Hf3TaAl2C2 [P3m1] / anisotropic Eliashberg theory in r2SCAN / anisotropic Eliashberg Tc (r2SCAN) 0.2 K
Hf2AlC MAX phase [P63/mmc] / anisotropic Eliashberg theory in r2SCAN / anisotropic Eliashberg Tc (r2SCAN) 0.0 K